Task: estimate the PW91 result for a (001) slab of Ni3 Sn4 [C2/m] (10.2 Å film) (remark: doubtful: it includes the strain energy of another functional's geometry).
Answer: surface energy γ 1.00 J m⁻²

Task: estimate the PET-MAD-S 1.6 (machine-learned potential) result for a (010) slab of thenardite (Na₂SO₄) (7.3 Å film).
Answer: surface energy γ 0.52 J m⁻²

Q: What does PBE+rVV10L give for a (10-10) slab of WZ InP (14.4 Å film) (remark: doubtful: it includes the strain energy of another functional's geometry)?
A: The surface energy γ is 0.65 J m⁻².
In experiments on InP (F-43m), the surface energy is 0.86 J/m² ((110) face, fracture surface energy).

Q: What does MACE-MPA-0 (machine-learned potential) give for a (110) slab of Ni3 Pd1 [Pmmm] (6.2 Å film)?
A: The surface energy γ is 1.74 J m⁻².

Q: What does PET-OMat-S (machine-learned potential) give for a (010) slab of emplectite (CuBiS₂) (3.9 Å film)?
A: The surface energy γ is 0.18 J m⁻².

Q: What does PBE give for a (100) slab of monoclinic Ga₂O₃ (11.9 Å film) (remark: doubtful: it includes the strain energy of another functional's geometry)?
A: The surface energy γ is 0.40 J m⁻².

Task: estimate the PBE result for a (0001) slab of hcp Rh (8.8 Å film).
Answer: surface energy γ 1.99 J m⁻²

Task: estimate the MEAM (force field) result for the (110) surface of CoFe3 [P4/mmm] (5.9 Å film).
Answer: surface energy γ 2.34 J m⁻²

Task: estimate the vdW-DF-C09 result for a (11-20) slab of delta-WN (5.7 Å film) (remark: doubtful: it includes the strain energy of another functional's geometry).
Answer: surface energy γ 2.47 J m⁻²

Q: What does PET-OMat-S (machine-learned potential) give for a (11-20) slab of CuPt-ordered GaAlAs₂ [R3m] (4.0 Å film)?
A: The surface energy γ is 0.52 J m⁻².

Q: What does SevenNet-l3i5 (machine-learned potential) give for a (110) slab of Pt1 Sn4 [Ccce] (5.6 Å film)?
A: The surface energy γ is 0.39 J m⁻².

Q: What does r2SCAN+SOC give for a (001) slab of NaCl-type HfC (13.9 Å film)?
A: The surface energy γ is 1.87 J m⁻².
In experiments on HfC (phase not stated), the mean surface energy is 2.13 J/m² (1723 K, multiphase equilibrium).

Q: What does rigid-ion Morse (force field) give for a (100) slab of Mg2 O3 Zn1 [C2/m] (19.2 Å film)?
A: The surface energy γ is 1.06 J m⁻².

Task: estimate the PET-MAD-S 1.6 (machine-learned potential) result for a (010) slab of Ge1 Si1 Ti1 [P2₁/c] (4.9 Å film).
Answer: surface energy γ 1.77 J m⁻²

Q: What does PBE give for a (100) slab of Co1 Fe4 [C2/m] (10.4 Å film) (remark: doubtful: it includes the strain energy of another functional's geometry)?
A: The surface energy γ is 3.13 J m⁻².

Task: estimate the SevenNet-0 (machine-learned potential) result for a (11-20) slab of CuPt-ordered In₂AsSb (11.1 Å film).
Answer: surface energy γ 0.33 J m⁻²

Q: What does PBE give for a (100) slab of α-CdSO₄ (9.8 Å film) (remark: doubtful: it includes the strain energy of another functional's geometry)?
A: The surface energy γ is 0.44 J m⁻².

Task: estimate the WC result for the (110) surface of zinc-blende CdS [F-43m] (10.3 Å film) (remark: doubtful: it includes the strain energy of another functional's geometry).
Answer: surface energy γ 0.51 J m⁻²

Q: What does PBEsol give for a (11-20) slab of Ni1 Pt1 [P-6m2] (9.4 Å film)?
A: The surface energy γ is 2.25 J m⁻².

Task: estimate the rSCAN result for a (11-20) slab of CuPt-ordered InGaP₂ (8.0 Å film) (remark: doubtful: it includes the strain energy of another functional's geometry).
Answer: surface energy γ 0.71 J m⁻²

Q: What does PBEsol give for a (001) slab of cubic ScB₁₂ (3.7 Å film)?
A: The surface energy γ is 3.92 J m⁻².

Task: estimate the PET-OMat-S (machine-learned potential) result for a (11-20) slab of Al1 N2 Sc1 [P3m1] (8.3 Å film).
Answer: surface energy γ 1.37 J m⁻²

Q: What does PBE give for a (100) slab of Cd1 S3 Zn2 [I-4m2] (5.9 Å film)?
A: The surface energy γ is 0.42 J m⁻².

Q: What does PBEsol give for the (100) surface of PtPdSi2 [Pmn21] (3.6 Å film)?
A: The surface energy γ is 1.44 J m⁻².